First-principles data

[MACE-MPA-0 (machine-learned potential)] Sc3TiZn4 (space group P4/mmm): lowest optical phonon at the zone centre (negative if imaginary) = 82.95 cm⁻¹
[HSE06] rhombohedral BeCd3S2Se2 (space group No. 160), (10-10) in-plane biaxial strain of +0.5%: theoretical band gap = 1.77 eV